{"formula": "the reaction HCOOH* → HCOO* + H* on Rh(111) precovered with 3.0 CH2CHCH2 per nm²", "case": "1.01 nm² cell", "xc": "RPBE//rev-vdW-DF2", "remark": "the reactant is unbound in this method, so this means little", "barrier height from the adsorbed reactant to the transition state [eV]": 0.26}
{"formula": "gas-phase ligand exchange Ir(EtCp)(CO)2 + Al(CH3)3 → Ir(CH3)(CO)2 + Al(EtCp)(CH3)2", "xc": "ωB97X-D3(BJ)", "new Ir–C bond length in the first product [Å]": 2.06, "Ir–C Mayer bond order in the first product (new bond)": 0.90, "Hirshfeld charge of Ir in the first product [e]": 0.12, "Al-C distance (new bond, second product) [Å]": 2.25, "Mayer bond index for the Al-C bond formed in the second product": 1.87, "Hirshfeld charge on Al in the second product [e]": 0.48}
{"formula": "a-GaZnO (Ga:Zn = 1:1)", "case": "O atom (bonded to 1 Ga and 2 Zn; 3.02 Å from the defect) at interstitial H (charge +1; as a hydroxyl; nearest metals Zn at 2.2 Å, Ga at 2.3 Å, Zn at 2.4 Å, Zn at 2.6 Å and Ga at 2.6 Å)", "xc": "r2SCAN meta-GGA", "remark": "not checked against measurements; a learned potential made the glass; without the cell's charged background, about 0.2 eV higher per unit of positive charge; with the core hole its sign may differ", "O 1s binding energy shift without final-state effects, relative to the O average in the defect-free film [eV]": -0.19, "initial-state O 1s core-level binding energy shift relative to the same atom in the defect-free structure [eV]": 0.02}
{"formula": "Cd-substituted wurtzite ZnO (8.33% cation-site substitution)", "case": "(0001) film, biaxial strain ε = -1%, one Zn44Cd4O48 quasirandom cell, no domain walls", "xc": "r2SCAN+rVV10", "electronic (clamped-ion) part of the piezoelectric coefficient e33 [C/m²]": -0.70, "internal-strain contribution to the piezoelectric constant e33 [C/m²]": 1.94, "clamped-ion C33 [GPa]": 319}
{"formula": "EtSH adsorbed on β-Si3N4(10-10) with 4.5 NH2 and 4.5 NH per nm²", "case": "coverage 0.76 per nm², intact", "xc": "r2SCAN+rVV10", "closest H···N hydrogen-bonding contact, adsorbate S-H as donor [Å]": 2.27}
{"formula": "4H-silicon carbide", "case": "C_Si-Ga_Si pair, 4H polytype, charge 0, Cs symmetry, local vibrational mode: the highest of 3, mostly of atoms other than the defect's C, in a phonon gap", "xc": "HSE06 at r2SCAN's lattice", "remark": "its lab check passed, but had no case like this", "harm. freq. [1/cm]": 730}
{"formula": "Mo-Al compound Mo3Al", "sg": "Pm-3n, cubic", "case": "solute Be atoms, chemical potentials bounded by the elemental phases or spontaneous vacancy formation, competing compounds not considered", "xc": "r2SCAN meta-GGA", "remark": "this method missed its lab check; this route is in doubt", "Q (V_Mo mechanism, equilibrium, Mo-rich, from the most stable site) [eV]": 7.25, "Al-rich equilibrium activation enthalpy of diffusion via V_Mo, with its most stable site as the zero of energy [eV]": 5.54}
{"formula": "clean strained-Si (001) surface (2×1, +3.0% in-plane strain)", "case": "neutral Te atom on Si's site, periodic surface cell, 2.51 nm²", "xc": "rev-vdW-DF2//r2SCAN+rVV10", "remark": "r2SCAN+rVV10 missed its lab check; its electronic state is in doubt", "segregation energy from the ninth to the third atomic layer (between the dimer rows), negative if favourable [eV]": -0.69, "energy change on moving the atom from the ninth to the third layer, beneath a dimer row [eV]": -0.66, "segregation energy from the ninth to the fourth atomic layer (between the dimer rows), negative if favourable [eV]": -0.60, "ΔE_seg (L9 → L6), <0 favourable [eV]": -0.33}